Relaxed structures from a DFT study of these cases:
- H2O adsorbed on a full inhibitor layer of 1-hexyne (bound by BuCCH → C6H9* + ½ H2; 6.3 per nm²) on bare Ru(0001)
- the reaction C6H9* + H2O → BuCCH + OH* at a full inhibitor layer of 1-hexyne (bound by BuCCH → C6H9* + ½ H2; 6.3 per nm²) on bare Ru(0001)

They can include metastable forms and reference structures, such as a clean host or a free molecule. Learned potentials proposed many of the starting structures, and made any amorphous part.

A slab (C54H82ORu100), relaxed in r2SCAN+rVV10 with the first 50 atoms held:
237
Lattice="13.485 0 0 -6.7425 11.6784 0 0 0 30" pbc="T T F"
Ru 0 1.557 6
Ru 2.697 1.557 6
Ru 5.394 1.557 6
Ru 8.091 1.557 6
Ru 10.788 1.557 6
Ru -1.349 3.893 6
Ru 1.348 3.893 6
Ru 4.045 3.893 6
Ru 6.742 3.893 6
Ru 9.439 3.893 6
Ru -2.697 6.229 6
Ru 0 6.229 6
Ru 2.697 6.229 6
Ru 5.394 6.229 6
Ru 8.091 6.229 6
Ru -4.046 8.564 6
Ru -1.349 8.564 6
Ru 1.348 8.564 6
Ru 4.045 8.564 6
Ru 6.742 8.564 6
Ru -5.394 10.9 6
Ru -2.697 10.9 6
Ru 0 10.9 6
Ru 2.697 10.9 6
Ru 5.394 10.9 6
Ru 1.348 0.779 8.126
Ru 4.045 0.779 8.126
Ru 6.742 0.779 8.126
Ru 9.439 0.779 8.126
Ru 12.136 0.779 8.126
Ru 0 3.114 8.126
Ru 2.697 3.114 8.126
Ru 5.394 3.114 8.126
Ru 8.091 3.114 8.126
Ru 10.788 3.114 8.126
Ru -1.349 5.45 8.126
Ru 1.348 5.45 8.126
Ru 4.045 5.45 8.126
Ru 6.742 5.45 8.126
Ru 9.439 5.45 8.126
Ru -2.697 7.786 8.126
Ru 0 7.786 8.126
Ru 2.697 7.786 8.126
Ru 5.394 7.786 8.126
Ru 8.091 7.786 8.126
Ru -4.046 10.121 8.126
Ru -1.349 10.121 8.126
Ru 1.348 10.121 8.126
Ru 4.045 10.121 8.126
Ru 6.742 10.121 8.126
Ru 2.699 1.566 10.219
Ru 5.411 1.563 10.214
Ru 8.086 1.552 10.213
Ru 10.777 1.552 10.228
Ru -1.335 3.889 10.216
Ru 1.345 3.888 10.229
Ru 4.05 3.904 10.22
Ru 9.434 3.9 10.24
Ru -2.691 6.241 10.215
Ru 2.705 6.242 10.231
Ru 5.392 6.227 10.23
Ru 8.09 6.239 10.213
Ru -4.049 8.564 10.222
Ru -1.328 8.564 10.218
Ru 1.35 8.565 10.231
Ru -5.398 10.898 10.235
Ru -2.689 10.905 10.213
Ru 2.705 10.901 10.247
Ru 5.403 10.907 10.226
Ru 0.011 1.587 10.274
Ru 6.752 3.897 10.253
Ru 0.013 6.264 10.275
Ru 4.05 8.572 10.253
Ru 6.745 8.58 10.286
Ru 0.01 10.936 10.282
Ru 4.081 0.737 12.298
Ru 12.104 0.788 12.346
Ru 2.702 3.065 12.32
Ru 10.824 3.064 12.31
Ru 5.357 3.158 12.345
Ru 1.395 5.448 12.347
Ru 4.091 5.423 12.268
Ru 6.672 5.397 12.324
Ru 9.487 5.413 12.309
Ru -1.378 5.454 12.331
Ru -2.646 7.747 12.299
Ru 5.36 7.732 12.327
Ru -4.022 10.063 12.308
Ru -1.374 10.124 12.325
Ru 9.398 0.742 12.352
Ru 1.41 0.774 12.365
Ru 8.121 3.24 12.432
Ru 2.703 7.715 12.352
Ru 8.118 7.796 12.374
Ru 1.379 10.124 12.378
Ru 4.035 10.09 12.357
Ru 6.801 10.066 12.459
Ru 6.709 0.69 12.61
Ru 0.01 3.005 12.576
Ru 0.006 7.687 12.607
C 8.094 6.246 13.583
C 5.407 10.979 13.62
C 8.242 1.807 13.696
C -1.485 4.125 13.712
C 1.523 4.102 13.716
C -1.5 8.815 13.731
C -5.216 11.042 13.71
C 5.18 1.872 13.767
C 1.503 8.783 13.772
C 8.055 4.929 13.995
C -1.565 2.844 14.125
C 1.566 2.816 14.126
C -1.586 7.538 14.142
C -5.269 9.745 14.097
C 5.077 0.599 14.17
C 8.158 0.576 14.211
C 1.608 7.508 14.185
C 4.505 10.35 14.424
O 5.36 7.514 14.587
H 4.621 6.897 14.693
H 5.03 8.383 14.922
H 2.464 1.342 15.336
H 2.324 5.842 15.27
H -2.987 11.081 15.263
H 10.718 1.713 15.41
C 1.699 2.116 15.434
C 11.701 2.195 15.443
H 7.165 3.656 15.42
C 8.003 4.362 15.385
H -2.87 6.487 15.421
C 1.681 6.709 15.448
C -1.828 6.835 15.429
H 7.692 8.128 15.363
H -4.112 8.575 15.397
C -5.126 8.993 15.379
H -1.339 10.606 15.425
C -1.979 11.492 15.398
H 8.9 3.75 15.533
H -1.235 5.917 15.465
H 12.405 1.369 15.572
H 0.776 1.564 15.636
H 0.692 6.274 15.628
H 2.174 10.897 15.616
C 1.383 11.642 15.56
C 4.143 10.063 15.679
H 0.459 11.069 15.667
H 3.287 9.413 15.816
H 6.97 5.975 16.378
H 3.054 3.398 16.515
H 11.044 3.969 16.476
C 7.872 5.367 16.523
H 8.718 6.064 16.509
H 9.234 1.462 16.642
H 7.524 1.747 16.629
C 2.021 3.036 16.609
C -1.694 3.177 16.612
H -0.719 3.678 16.582
H 1.384 3.924 16.569
H 3.211 7.665 16.637
H -2.2 8.591 16.616
C -5.367 9.802 16.648
H -4.77 10.722 16.634
C 4.84 0.558 16.728
C 8.27 0.952 16.716
C 2.146 7.425 16.716
C -1.572 7.695 16.66
H -0.537 8.055 16.65
H 7.075 10.116 16.679
H 5.608 11.223 16.735
H 5.806 1.053 16.829
H 4.094 1.356 16.756
H 1.617 8.378 16.844
C 4.628 10.772 16.911
H 3.958 11.621 17.092
H -3.065 10.747 17.745
H 6.956 3.951 17.844
H 2.488 5.602 17.775
H 7.824 8.058 17.848
H -4.007 8.601 17.782
H -1.35 10.477 17.817
H 2.347 1.354 17.91
C 1.822 2.315 17.938
H 8.701 3.99 17.945
C 7.815 4.633 17.858
H -1.239 6.007 17.935
C 1.942 6.535 17.936
H -2.887 6.576 17.935
C -1.845 6.919 17.94
C -5.038 8.957 17.872
C -2.111 11.263 17.883
H 0.762 2.063 18.04
H 10.601 2.051 17.99
C 11.594 2.504 17.962
H 0.883 6.258 18.001
C 8.142 0.254 18.065
H 12.295 1.669 18.055
H 5.419 9.15 18.097
H 0.454 11.384 18.087
H 3.689 9.368 18.223
C 4.634 9.914 18.169
H 2.177 11.167 18.154
H 6.84 6.178 19.031
C -1.733 3.443 19.148
H 3.329 3.386 19.078
H 11.009 4.244 19.118
C 7.725 5.537 19.078
H 7.438 1.972 19.189
C 2.272 3.115 19.152
H -0.744 3.91 19.151
H 1.701 4.041 19.245
H 8.598 6.19 19.155
C 2.391 7.163 19.247
C -1.569 7.717 19.205
H -0.535 8.076 19.221
C -5.215 9.662 19.209
H -4.659 10.603 19.244
C 4.671 0.218 19.265
C 8.203 1.195 19.262
H 9.167 1.702 19.336
H 3.468 7.34 19.251
H -2.22 8.593 19.27
H 5.608 0.751 19.431
H 3.861 0.936 19.4
H 1.898 8.124 19.419
H 7.223 9.894 19.397
C 4.801 10.743 19.436
H 5.704 11.357 19.397
H 3.956 11.424 19.566
H 7.664 4.953 19.999
H -4.862 9.038 20.033
H -2.166 11.141 20.049
H 2.136 2.549 20.076
H 11.633 2.91 20.094
H 2.158 6.515 20.095
H -1.727 7.115 20.103
H 8.042 0.655 20.198
H 4.864 10.114 20.326

A slab (C54H82ORu100), relaxed in r2SCAN+rVV10 with the first 50 atoms held:
237
Lattice="13.485 0 0 -6.7425 11.6784 0 0 0 30" pbc="T T F"
Ru 0 1.557 6
Ru 2.697 1.557 6
Ru 5.394 1.557 6
Ru 8.091 1.557 6
Ru 10.788 1.557 6
Ru -1.348 3.893 6
Ru 1.348 3.893 6
Ru 4.045 3.893 6
Ru 6.742 3.893 6
Ru 9.44 3.893 6
Ru -2.697 6.228 6
Ru 0 6.228 6
Ru 2.697 6.228 6
Ru 5.394 6.228 6
Ru 8.091 6.228 6
Ru -4.045 8.564 6
Ru -1.348 8.564 6
Ru 1.348 8.564 6
Ru 4.045 8.564 6
Ru 6.742 8.564 6
Ru -5.394 10.9 6
Ru -2.697 10.9 6
Ru 0 10.9 6
Ru 2.697 10.9 6
Ru 5.394 10.9 6
Ru 1.348 0.779 8.126
Ru 4.045 0.779 8.126
Ru 6.742 0.779 8.126
Ru 9.44 0.779 8.126
Ru 12.136 0.779 8.126
Ru 0 3.114 8.126
Ru 2.697 3.114 8.126
Ru 5.394 3.114 8.126
Ru 8.091 3.114 8.126
Ru 10.788 3.114 8.126
Ru -1.348 5.45 8.126
Ru 1.348 5.45 8.126
Ru 4.045 5.45 8.126
Ru 6.742 5.45 8.126
Ru 9.44 5.45 8.126
Ru -2.697 7.786 8.126
Ru 0 7.786 8.126
Ru 2.697 7.786 8.126
Ru 5.394 7.786 8.126
Ru 8.091 7.786 8.126
Ru -4.045 10.121 8.126
Ru -1.348 10.121 8.126
Ru 1.348 10.121 8.126
Ru 4.045 10.121 8.126
Ru 6.742 10.121 8.126
Ru 2.702 1.565 10.219
Ru 5.409 1.558 10.215
Ru 8.087 1.554 10.214
Ru 10.78 1.551 10.227
Ru -1.336 3.889 10.219
Ru 1.348 3.888 10.23
Ru 4.047 3.904 10.229
Ru 6.752 3.896 10.243
Ru 9.434 3.901 10.238
Ru -2.693 6.238 10.216
Ru 5.398 6.235 10.235
Ru 8.089 6.237 10.212
Ru -4.054 8.564 10.222
Ru -1.33 8.563 10.216
Ru 1.35 8.561 10.236
Ru 4.045 8.563 10.237
Ru -5.395 10.902 10.231
Ru -2.691 10.905 10.219
Ru 2.703 10.901 10.242
Ru 5.401 10.908 10.219
Ru 0.01 1.584 10.273
Ru 2.702 6.244 10.252
Ru 0.012 6.263 10.277
Ru 6.74 8.577 10.27
Ru 0.01 10.935 10.283
Ru 4.09 0.738 12.311
Ru 9.404 0.737 12.345
Ru 2.7 3.056 12.314
Ru 5.376 3.141 12.323
Ru 10.82 3.06 12.308
Ru -1.383 5.448 12.334
Ru 1.384 5.446 12.348
Ru 4.098 5.444 12.316
Ru 6.705 5.415 12.318
Ru 9.47 5.412 12.315
Ru -2.656 7.745 12.292
Ru 5.34 7.751 12.291
Ru -4.022 10.063 12.315
Ru -1.374 10.119 12.326
Ru 4.047 10.07 12.348
Ru 1.409 0.771 12.363
Ru 12.101 0.779 12.354
Ru 8.123 3.221 12.422
Ru 2.716 7.72 12.372
Ru 8.103 7.805 12.386
Ru 1.382 10.121 12.373
Ru 6.796 10.063 12.434
Ru 6.718 0.685 12.618
Ru 0.012 3.003 12.568
Ru -0.01 7.684 12.6
C 8.086 6.277 13.614
C 5.404 10.965 13.62
C 8.251 1.801 13.703
C -1.489 4.108 13.711
C 1.504 4.09 13.713
C -1.509 8.808 13.731
C -5.226 11.038 13.708
C 5.185 1.897 13.78
C 1.493 8.774 13.762
C 8.058 4.961 14.015
C -1.556 2.82 14.113
C 1.589 2.811 14.131
C -1.625 7.534 14.141
C -5.313 9.746 14.1
C 5.124 0.613 14.17
C 8.203 0.561 14.205
C 1.56 7.499 14.185
C 4.589 10.232 14.422
H 4.607 4.28 14.592
O 4.333 5.217 14.667
H 5.172 5.703 14.708
H 2.486 1.321 15.325
H 2.18 5.815 15.288
H -2.891 11.051 15.268
H 10.761 1.661 15.403
C 1.733 2.106 15.436
C 11.74 2.151 15.425
H 7.223 3.617 15.421
C 8.008 4.382 15.4
H -2.945 6.477 15.377
C -1.904 6.827 15.419
H -4.472 8.31 15.397
H 7.274 8.386 15.44
C 8.172 9.013 15.401
H -1.23 10.62 15.404
C -1.893 11.489 15.394
H 12.451 1.328 15.527
H -1.313 5.909 15.471
C 1.576 6.706 15.45
H 8.941 3.833 15.576
H 0.56 6.337 15.622
H 2.305 10.893 15.577
C 1.486 11.614 15.551
H 0.806 1.566 15.652
C 4.237 9.914 15.666
H 0.585 11.01 15.681
H 3.452 9.184 15.799
H 6.856 5.951 16.347
H 3.108 3.388 16.5
H -0.679 3.643 16.547
H 11.074 3.889 16.512
C 7.779 5.384 16.527
H 8.586 6.125 16.539
H 9.327 1.444 16.637
H 7.616 1.718 16.617
C 2.082 3.016 16.612
C -1.638 3.115 16.605
H 1.439 3.902 16.594
H 3.156 7.559 16.628
H -2.33 8.57 16.609
C -5.244 9.884 16.65
H -4.41 10.585 16.57
C 4.928 0.546 16.728
C 8.366 0.928 16.708
C 2.077 7.406 16.712
C -1.687 7.684 16.659
H -0.657 8.062 16.67
H 7.342 10.498 16.724
H 5.647 11.142 16.709
H 5.878 1.074 16.811
H 4.154 1.315 16.778
H 1.615 8.395 16.828
C 4.688 10.655 16.891
H 3.987 11.482 17.061
H 6.874 3.943 17.83
H 2.307 5.584 17.796
H -4.164 8.442 17.807
H -1.174 10.481 17.8
H -2.895 10.683 17.764
H 2.43 1.317 17.887
C 1.92 2.285 17.941
C 11.72 2.411 17.946
C 7.694 4.671 17.871
H -1.348 5.989 17.924
H -3.001 6.539 17.92
C 1.81 6.546 17.941
C -1.963 6.894 17.931
H 7.59 8.257 17.875
C -5.098 9.008 17.888
C -1.962 11.238 17.883
H 12.456 1.603 17.998
H 10.749 1.916 18
H 8.609 4.082 18.018
H 0.738 6.33 18.004
C 8.237 0.239 18.062
H 0.862 2.046 18.08
H 5.557 9.099 18.105
H 2.258 11.138 18.149
H 0.541 11.387 18.094
H 3.816 9.213 18.209
C 4.728 9.813 18.161
H 6.58 6.2 18.934
H 3.48 3.33 19.032
C 2.424 3.07 19.143
C -1.602 3.34 19.14
H -0.635 3.85 19.112
H 11.106 4.109 19.148
C 7.489 5.604 19.055
H 7.575 1.981 19.172
H 8.326 6.299 19.16
C 2.287 7.166 19.247
C -1.699 7.688 19.203
H -0.664 8.041 19.232
C -5.131 9.758 19.21
C 4.817 0.197 19.263
C 8.321 1.187 19.251
H 9.296 1.672 19.322
H 1.867 4.001 19.268
H 3.374 7.266 19.263
H -2.347 8.566 19.263
H 7.408 10.282 19.339
H -4.335 10.502 19.275
H 5.718 0.796 19.401
H 3.962 0.857 19.418
H 1.861 8.163 19.393
C 4.831 10.66 19.424
H 5.672 11.356 19.374
H 3.931 11.262 19.566
H 7.4 5.047 19.99
H 2.316 2.497 20.067
H 11.822 2.792 20.083
H 1.999 6.555 20.106
H -1.87 7.083 20.096
H -5.014 9.075 20.055
H -1.945 11.118 20.051
H 8.147 0.659 20.192
H 4.964 10.041 20.314

A slab (C60H90Ru100), relaxed in r2SCAN+rVV10 with the first 50 atoms held:
250
Lattice="13.485 0 0 -6.7425 11.6784 0 0 0 30" pbc="T T F"
Ru 0 1.557 6
Ru 2.697 1.557 6
Ru 5.394 1.557 6
Ru 8.091 1.557 6
Ru 10.788 1.557 6
Ru -1.349 3.893 6
Ru 1.348 3.893 6
Ru 4.045 3.893 6
Ru 6.742 3.893 6
Ru 9.439 3.893 6
Ru -2.697 6.229 6
Ru 0 6.229 6
Ru 2.697 6.229 6
Ru 5.394 6.229 6
Ru 8.091 6.229 6
Ru -4.046 8.564 6
Ru -1.349 8.564 6
Ru 1.348 8.564 6
Ru 4.045 8.564 6
Ru 6.742 8.564 6
Ru -5.394 10.9 6
Ru -2.697 10.9 6
Ru 0 10.9 6
Ru 2.697 10.9 6
Ru 5.394 10.9 6
Ru 1.348 0.779 8.126
Ru 4.045 0.779 8.126
Ru 6.742 0.779 8.126
Ru 9.439 0.779 8.126
Ru 12.136 0.779 8.126
Ru 0 3.114 8.126
Ru 2.697 3.114 8.126
Ru 5.394 3.114 8.126
Ru 8.091 3.114 8.126
Ru 10.788 3.114 8.126
Ru -1.349 5.45 8.126
Ru 1.348 5.45 8.126
Ru 4.045 5.45 8.126
Ru 6.742 5.45 8.126
Ru 9.439 5.45 8.126
Ru -2.697 7.786 8.126
Ru 0 7.786 8.126
Ru 2.697 7.786 8.126
Ru 5.394 7.786 8.126
Ru 8.091 7.786 8.126
Ru -4.046 10.121 8.126
Ru -1.349 10.121 8.126
Ru 1.348 10.121 8.126
Ru 4.045 10.121 8.126
Ru 6.742 10.121 8.126
Ru 8.085 1.548 10.23
Ru 2.703 1.561 10.211
Ru 5.407 1.551 10.218
Ru 10.786 1.559 10.224
Ru -1.34 3.885 10.228
Ru 1.34 3.884 10.218
Ru 4.049 3.897 10.212
Ru 9.446 3.895 10.224
Ru -2.696 6.23 10.223
Ru 2.702 6.232 10.214
Ru 5.407 6.221 10.22
Ru 8.086 6.219 10.223
Ru -4.038 8.569 10.218
Ru -1.339 8.556 10.225
Ru 1.34 8.555 10.221
Ru 4.047 8.567 10.216
Ru -5.401 10.89 10.222
Ru -2.696 10.902 10.215
Ru 2.699 10.905 10.222
Ru 5.403 10.893 10.221
Ru -0.001 1.587 10.269
Ru 6.751 3.923 10.273
Ru -0.002 6.257 10.272
Ru 6.743 8.596 10.268
Ru 0.001 10.929 10.274
Ru 4.075 0.723 12.304
Ru 9.415 0.714 12.334
Ru 1.388 0.783 12.322
Ru 12.104 0.761 12.336
Ru 10.814 3.049 12.33
Ru 2.68 3.058 12.303
Ru 5.364 3.112 12.329
Ru 8.134 3.105 12.345
Ru -1.383 5.434 12.35
Ru 1.388 5.443 12.322
Ru 4.073 5.39 12.311
Ru 9.418 5.394 12.323
Ru -2.67 7.724 12.326
Ru 2.675 7.726 12.311
Ru 5.362 7.776 12.332
Ru 8.13 7.789 12.323
Ru -4.069 10.067 12.316
Ru -1.385 10.114 12.337
Ru 1.384 10.105 12.334
Ru 4.067 10.058 12.317
Ru 6.74 0.669 12.601
Ru 0.004 3.003 12.593
Ru 6.754 5.341 12.601
Ru 0.004 7.674 12.597
Ru 6.738 10.012 12.592
C 5.23 1.806 13.726
C 1.516 4.132 13.714
C 5.234 6.459 13.727
C 8.263 6.504 13.73
C -1.51 8.801 13.737
C 1.516 8.794 13.741
C 5.228 11.123 13.74
C -5.232 11.162 13.716
C 8.258 1.803 13.756
C -1.507 4.114 13.756
C 1.589 2.86 14.137
C 5.191 5.18 14.14
C 1.574 7.517 14.148
C -5.205 9.889 14.141
C 5.151 0.536 14.151
C 8.277 0.525 14.166
C -1.541 2.835 14.165
C 8.306 5.24 14.173
C -1.544 7.528 14.165
C 5.165 9.851 14.162
H 11.172 1.24 15.3
H 2.735 6.211 15.289
H 4.291 8.316 15.31
H 2.309 10.624 15.32
H 2.876 1.803 15.4
C 11.887 2.056 15.434
C 1.85 2.188 15.437
H 4.148 3.861 15.405
H 9.519 4.082 15.408
C 5.06 4.466 15.438
H 1.043 5.939 15.448
H -2.509 6.153 15.439
C 1.783 6.742 15.399
C 5.047 9.096 15.44
H -2.904 11.222 15.438
C 1.595 11.442 15.443
H 1.228 1.293 15.527
H 5.87 3.737 15.527
C 8.553 4.588 15.488
C -1.651 6.831 15.479
H 7.914 8.314 15.524
H -3.942 8.895 15.451
C -4.983 9.233 15.453
H -1.287 10.609 15.511
C -1.854 11.542 15.452
H -0.637 1.551 15.564
H -0.791 6.168 15.601
H 5.979 8.544 15.598
H 0.634 10.937 15.582
H 7.83 3.783 15.652
H 2.316 3.976 16.548
H 9.282 6.355 16.5
H -4.656 11.064 16.541
H 4.6 1.678 16.582
H 4.117 5.975 16.642
H 5.836 6.132 16.566
H -2.71 8.306 16.635
H -0.988 8.544 16.612
C -5.244 10.146 16.649
H 7.197 10.464 16.644
C 8.674 0.581 16.689
C 5.147 0.736 16.678
H 9.737 0.833 16.688
H 6.201 1.016 16.716
H 8.139 1.537 16.675
C 11.543 2.847 16.695
H 10.47 3.035 16.709
C 1.674 3.094 16.652
H 0.647 3.475 16.68
H -1.454 3.829 16.68
C 5.038 5.392 16.651
C 8.558 5.554 16.677
H 7.589 6.051 16.749
C 1.77 7.543 16.697
C -1.76 7.772 16.679
H 0.87 8.16 16.747
H 2.612 8.242 16.715
C 4.728 9.926 16.684
H 3.686 10.249 16.652
H 5.322 10.845 16.696
H 1.009 5.89 17.831
H 2.73 6 17.842
H -0.483 1.878 17.929
H 3.05 2.032 17.889
C 2.01 2.357 17.94
H 6.136 4.09 17.942
C 1.829 6.61 17.901
H 4.431 8.172 17.891
C 4.986 9.115 17.949
H 2.082 10.513 17.937
H -3.083 11.491 17.9
C 4.732 0.014 17.954
H 11.44 1.109 17.95
H 1.423 1.434 17.991
C 11.931 2.088 17.958
H 4.413 3.82 17.974
H 9.917 4.513 17.959
C 5.172 4.611 17.952
C 8.881 4.85 17.989
H -0.706 6.486 18.023
C -1.65 7.031 18.005
H 8.089 8.49 18.012
H 6.041 8.827 17.967
H -3.829 9.253 17.973
C -4.899 9.467 17.967
H -1.532 10.706 17.978
H 0.517 11.266 17.958
C 1.587 11.489 17.959
H 8.277 3.938 18.074
H -2.428 6.266 18.054
H 5.66 6.37 19.13
C 8.704 0.553 19.232
C 5.044 0.764 19.242
H 8.259 1.553 19.246
C 11.587 2.822 19.248
C 1.795 3.179 19.202
H -1.484 3.835 19.245
H 2.451 4.052 19.219
C 5.058 5.463 19.212
C 8.678 5.718 19.223
H 9.281 6.626 19.171
C 1.79 7.322 19.244
C -1.732 7.929 19.235
H -1.028 8.762 19.163
C 4.629 9.837 19.241
C -5.249 10.285 19.201
H 7.184 10.575 19.197
H 9.785 0.677 19.313
H 4.572 1.748 19.26
H 0.767 3.542 19.267
H 7.638 6.023 19.326
H 0.943 8.005 19.306
H 3.554 9.982 19.336
H 5.09 10.827 19.283
H -4.659 11.203 19.252
H 6.116 0.919 19.362
H 10.508 2.911 19.381
H 4.032 5.782 19.397
H 2.697 7.908 19.404
H -2.726 8.36 19.364
H 8.363 0.024 20.126
H 4.689 0.211 20.116
H 11.988 2.3 20.12
H 2 2.592 20.1
H 5.395 4.913 20.094
H 8.961 5.184 20.133
H 1.705 6.612 20.07
H -1.495 7.373 20.145
H 4.967 9.276 20.116
H -5.063 9.722 20.119

A slab (C54H82ORu100), relaxed in r2SCAN+rVV10 with the first 50 atoms held:
237
Lattice="13.485 0 0 -6.7425 11.6784 0 0 0 30" pbc="T T F"
Ru 0 1.557 6
Ru 2.697 1.557 6
Ru 5.394 1.557 6
Ru 8.091 1.557 6
Ru 10.788 1.557 6
Ru -1.349 3.893 6
Ru 1.348 3.893 6
Ru 4.045 3.893 6
Ru 6.742 3.893 6
Ru 9.439 3.893 6
Ru -2.697 6.229 6
Ru 0 6.229 6
Ru 2.697 6.229 6
Ru 5.394 6.229 6
Ru 8.091 6.229 6
Ru -4.046 8.564 6
Ru -1.349 8.564 6
Ru 1.348 8.564 6
Ru 4.045 8.564 6
Ru 6.742 8.564 6
Ru -5.394 10.9 6
Ru -2.697 10.9 6
Ru 0 10.9 6
Ru 2.697 10.9 6
Ru 5.394 10.9 6
Ru 1.348 0.779 8.126
Ru 4.045 0.779 8.126
Ru 6.742 0.779 8.126
Ru 9.439 0.779 8.126
Ru 12.136 0.779 8.126
Ru 0 3.114 8.126
Ru 2.697 3.114 8.126
Ru 5.394 3.114 8.126
Ru 8.091 3.114 8.126
Ru 10.788 3.114 8.126
Ru -1.349 5.45 8.126
Ru 1.348 5.45 8.126
Ru 4.045 5.45 8.126
Ru 6.742 5.45 8.126
Ru 9.439 5.45 8.126
Ru -2.697 7.786 8.126
Ru 0 7.786 8.126
Ru 2.697 7.786 8.126
Ru 5.394 7.786 8.126
Ru 8.091 7.786 8.126
Ru -4.046 10.121 8.126
Ru -1.349 10.121 8.126
Ru 1.348 10.121 8.126
Ru 4.045 10.121 8.126
Ru 6.742 10.121 8.126
Ru 2.694 1.565 10.213
Ru 5.402 1.557 10.235
Ru 8.086 1.56 10.226
Ru 10.787 1.559 10.248
Ru -1.34 3.889 10.215
Ru 1.335 3.897 10.214
Ru 4.049 3.9 10.218
Ru 9.455 3.889 10.229
Ru -2.687 6.234 10.237
Ru 2.696 6.242 10.219
Ru 5.4 6.225 10.227
Ru 8.081 6.223 10.217
Ru -4.046 8.577 10.214
Ru -1.344 8.576 10.212
Ru 1.353 8.561 10.23
Ru 4.043 8.577 10.232
Ru -5.41 10.897 10.219
Ru -2.688 10.898 10.219
Ru 5.395 10.901 10.231
Ru -0.003 1.593 10.282
Ru 6.74 3.923 10.273
Ru -0.003 6.233 10.252
Ru 6.736 8.6 10.275
Ru 0.005 10.915 10.284
Ru 2.697 10.909 10.255
Ru 4.032 0.72 12.305
Ru 1.382 0.782 12.323
Ru 2.669 3.073 12.302
Ru 8.129 3.127 12.348
Ru 4.046 5.403 12.317
Ru 9.41 5.399 12.312
Ru 1.39 5.494 12.345
Ru -2.732 7.746 12.306
Ru 0.071 7.733 12.326
Ru 2.659 7.757 12.271
Ru 5.355 7.783 12.347
Ru 8.128 7.79 12.329
Ru -4.088 10.081 12.302
Ru 1.388 10.067 12.328
Ru 9.458 0.748 12.36
Ru 12.114 0.781 12.381
Ru 5.341 3.109 12.362
Ru 10.836 3.077 12.352
Ru -1.37 5.569 12.424
Ru -1.369 10.129 12.369
Ru 4.046 10.053 12.35
Ru 6.688 0.724 12.459
Ru 0.041 3.024 12.614
Ru 6.739 5.342 12.574
Ru 6.742 10.021 12.609
C 8.083 1.636 13.618
C -1.351 8.594 13.593
C 5.223 1.706 13.713
C -1.492 4.145 13.697
C 5.225 6.435 13.716
C 8.235 6.461 13.711
C -5.236 11.152 13.729
C 1.565 4.209 13.767
C 5.243 11.117 13.773
C -1.308 7.281 14.003
C 5.266 0.412 14.103
C 5.178 5.15 14.125
C 8.307 5.177 14.122
C -5.156 9.875 14.142
C -1.414 2.914 14.211
C 1.665 2.935 14.171
C 5.137 9.843 14.188
C 8.983 1.008 14.425
O 1.379 9.852 14.59
H 2.113 9.228 14.7
H 1.715 10.719 14.925
H 2.986 1.737 15.264
H 4.283 3.67 15.333
H 4.42 8.172 15.263
H 1.337 1.263 15.424
C 1.977 2.149 15.398
H 9.51 4.05 15.409
C 5.045 4.447 15.432
C 8.525 4.529 15.441
H -0.418 5.997 15.417
C -1.256 6.703 15.387
H -3.875 8.827 15.428
C 5.058 9.041 15.449
C -4.918 9.172 15.43
H -0.953 10.469 15.361
H -2.635 10.916 15.397
C -1.62 11.334 15.381
H -2.154 6.091 15.533
H 7.977 8.253 15.462
H 11.311 1.558 15.619
C 12.102 2.304 15.563
H 7.824 3.701 15.569
H 5.97 3.899 15.635
H 6.047 8.609 15.636
C 9.343 0.721 15.68
H -0.459 1.732 15.673
H 10.199 0.071 15.819
H -0.224 8.317 16.377
H 3.685 5.723 16.512
H 9.179 6.303 16.475
C -1.122 7.706 16.527
H -1.971 8.399 16.518
H 4.765 1.378 16.645
H 10.992 3.805 16.641
H -0.783 4.09 16.63
C 4.718 5.365 16.608
C 8.431 5.511 16.609
H 7.456 6.01 16.577
H 5.354 6.254 16.57
H 3.513 9.994 16.622
H 7.268 10.395 16.639
H -4.553 10.927 16.622
C 5.362 0.459 16.655
H 6.406 0.774 16.688
H 7.875 1.88 16.732
C 1.901 2.892 16.729
C -1.529 3.295 16.717
C 4.576 9.749 16.715
C -5.183 10.032 16.659
H 0.936 3.39 16.828
H 2.65 3.686 16.759
C 8.855 1.431 16.91
H 5.107 10.699 16.86
H 9.523 2.281 17.092
H 3.053 1.392 17.744
H 4.221 7.912 17.745
H 1.337 1.134 17.815
H -0.199 6.285 17.839
H -1.08 10.388 17.844
H -2.738 10.924 17.779
C 2.103 1.915 17.883
H 4.398 3.679 17.905
C 4.918 4.643 17.936
C -1.054 6.972 17.862
H 7.951 8.345 17.93
C 4.755 8.848 17.93
H -3.884 8.908 17.947
C -4.925 9.254 17.941
C -1.708 11.284 17.874
H 5.979 4.396 18.039
H 9.619 4.386 17.991
C 8.625 4.837 17.96
H -1.942 6.336 17.961
H 5.814 8.578 18.022
H -0.459 2.05 18.092
C -1.403 2.599 18.068
H 7.926 4.001 18.05
H 1.323 11.486 18.095
H 9.794 0.03 18.226
C 8.848 0.573 18.169
H 11.303 1.835 18.156
H -0.052 8.512 19.021
C 4.461 5.439 19.15
H 3.402 5.702 19.075
C 8.462 5.776 19.145
H 7.473 6.241 19.146
H 9.204 6.578 19.118
C -0.942 7.88 19.079
C 5.205 0.303 19.214
H -0.697 4.316 19.192
H 5.025 6.369 19.244
H -1.809 8.541 19.162
C 4.264 9.455 19.236
H 3.185 9.626 19.211
C -5.212 10.055 19.203
H 7.242 10.418 19.208
H 4.645 1.241 19.255
C 2.066 2.547 19.266
C -1.464 3.542 19.264
H 11.058 4.052 19.334
H -4.556 10.927 19.275
H 6.251 0.538 19.407
C 8.675 1.404 19.435
H 7.768 2.012 19.393
H 1.136 3.092 19.429
H 2.885 3.255 19.403
H 4.747 10.416 19.436
H 9.515 2.09 19.564
H 2.149 1.79 20.049
H -0.878 7.298 20.001
H -1.889 11.351 20.034
H 4.601 4.873 20.074
H 8.579 5.243 20.092
H 4.475 8.797 20.081
H -5.066 9.452 20.103
H -1.309 3.002 20.2
H 8.615 0.775 20.326
